## Y4ZrCo25 [Cmmm, orthorhombic]
PBE results
average volume per atom: 13.6 Å^3/atom